Computed values

Compound & System & Functional & Remark & Result \\
\hline
a-InGaZnO (In:Ga:Zn = 2:1:2) & O atom (bonded to 2 In, 1 Ga and 1 Zn; 3.32 Å from the defect) at an O vacancy (charge 0; the missing O was bonded to 3 In and 1 Zn; nearest metals In at 1.7 Å, Zn at 1.8 Å, In at 2.1 Å, In at 2.6 Å and Zn at 3.5 Å) & r2SCAN & such values missed their lab check; a learned potential made the glass & ¹⁷O C_Q -3.51 MHz; EFG asymmetry parameter η 0.34 \\
amorphous InZnO_x (In/Zn = 1/2) & O atom (bonded to 2 In and 2 Zn; 3.36 Å from the defect) (the higher in coupling of 2 such) at an O vacancy (charge +2; the missing O was bonded to 2 In and 2 Zn; nearest metals Zn at 2.3 Å, Zn at 2.3 Å, In at 2.7 Å, In at 3.0 Å and Zn at 3.0 Å) & LAK on r2SCAN geometries & such values missed their lab check; a learned potential made the glass & ¹⁷O C_Q 1.97 MHz \\
a-InGaZnO (In:Ga:Zn = 10:1:1) & O atom (bonded to 4 In; 2.68 Å from the defect) at an O vacancy with one H 3.1 Å away (charge -1; as H on metal; the missing O was bonded to 4 In; the metals nearest to the vacant site are In at 1.7 Å, In at 1.9 Å, In at 2.2 Å, In at 3.1 Å and In at 3.7 Å) & LAK on r2SCAN geometries & such values missed their lab check; a learned potential made the glass; it may ionize in a larger cell; metals trap two of the electrons, and in HSE06 such forms are almost never as stable as charge +1 & ¹⁷O C_Q 1.36 MHz \\
a-InGaZnO (In:Ga:Zn = 1:1:4) & O atom (bonded to 3 Zn; 3.32 Å from the defect) at interstitial H (charge +1; as a hydroxyl; nearest metals Zn at 2.3 Å, Ga at 2.6 Å, Ga at 2.7 Å, In at 2.9 Å and Zn at 2.9 Å) & LAK on r2SCAN geometries & such values missed their lab check; a learned potential made the glass & ¹⁷O C_Q 3.17 MHz \\
amorphous InGaZnO4 (cooled at 270 K/ps) & O atom (bonded to 1 Ga and 2 Zn; to 1 Ga and 3 Zn without the defect; 2.84 Å from the defect) at interstitial H (charge +1; as a hydroxyl; nearest metals Zn at 2.3 Å, Zn at 2.6 Å, In at 2.7 Å, Ga at 2.7 Å and Zn at 2.7 Å) & LAK on r2SCAN geometries & such values missed their lab check; a learned potential made the glass & ¹⁷O C_Q -4.21 MHz \\
amorphous GaZnO_x (Ga/Zn = 2/1) & O atom (bonded to 3 Ga; 3.66 Å from the defect) at interstitial H (charge -1; as a hydroxyl; nearest metals Ga at 2.3 Å, Zn at 2.5 Å, Ga at 2.7 Å, Zn at 2.8 Å and Ga at 2.9 Å) & HSE06 on r2SCAN geometries & such values missed their lab check; a learned potential made the glass; metals trap two of the electrons & ¹⁷O C_Q 4.06 MHz \\
amorphous In-Ga-Zn oxide (In:Ga:Zn = 5:1:6) & O atom (bonded to 3 In and 1 Ga at 1.88 to 2.34 Å), defect-free, quenched sample 7 & LAK on r2SCAN geometries & such values missed their lab check; a learned potential made the glass & ¹⁷O C_Q 3.34 MHz \\
amorphous InGaO_x (In/Ga = 3/1) & O atom (bonded to 3 In and 1 Ga; 2.57 Å from the defect) at an O vacancy (charge +2; the missing O was bonded to 2 In and 2 Ga; nearest metals Ga at 2.0 Å, Ga at 2.1 Å, In at 2.6 Å, In at 2.7 Å and In at 3.6 Å) & r2SCAN & such values missed their lab check; a learned potential made the glass & ¹⁷O C_Q -2.49 MHz; EFG asymmetry parameter η 0.62 \\
amorphous GaZnO_x (Ga/Zn = 5/1) & O atom (neighbours Ga at 1.90 Å (which has 5 O), Ga at 1.95 Å (6 O), Zn at 1.97 Å (4 O); 2.69 Å from the defect) at interstitial H (charge -1; as H on metal; nearest metals Ga at 1.5 Å, Zn at 2.0 Å, Ga at 3.0 Å, Ga at 3.3 Å and Ga at 3.3 Å) & LAK on r2SCAN geometries & such values missed their lab check; a learned potential made the glass; usually not the lowest form at this charge; includes a lasting rearrangement of the glass & ¹⁷O C_Q 5.71 MHz; EFG asymmetry parameter η 0.30 \\
amorphous GaZnO_x (Ga/Zn = 1/5) & O atom (bonded to 1 Ga and 2 Zn; 3.03 Å from the defect) at interstitial H (charge +1; as a hydroxyl; nearest metals Zn at 2.4 Å, Zn at 2.4 Å, Zn at 2.5 Å, Zn at 2.5 Å and Zn at 2.7 Å) & r2SCAN & such values missed their lab check; a learned potential made the glass; the sign means little, as η is near 1 & ¹⁷O C_Q -4.37 MHz; EFG asymmetry parameter η 0.93 \\
a-InGaZnO (In:Ga:Zn = 1:2:1) & O atom (bonded to 1 Ga and 2 Zn; to 1 In, 1 Ga and 2 Zn without the defect; 2.48 Å from the defect) at an O vacancy (charge +2; the missing O was bonded to 2 In, 1 Ga and 1 Zn; nearest metals Ga at 2.1 Å, In at 2.3 Å, Zn at 2.6 Å, In at 3.1 Å and Zn at 3.3 Å) & LAK on r2SCAN geometries & such values missed their lab check; a learned potential made the glass & ¹⁷O C_Q 3.40 MHz \\
a-InGaZnO (In:Ga:Zn = 2:1:3) & O atom (bonded to 2 In and 1 Zn; 3.29 Å from the defect) at an O vacancy holding two H (charge +2; as one H on metal and a hydroxyl; the missing O was bonded to 4 In; nearest metals In at 2.2 Å, In at 2.2 Å, In at 2.5 Å, Zn at 3.0 Å and In at 3.1 Å) & r2SCAN & such values missed their lab check; a learned potential made the glass; includes a lasting rearrangement of the glass & ¹⁷O C_Q 4.65 MHz; EFG asymmetry parameter η 0.60 \\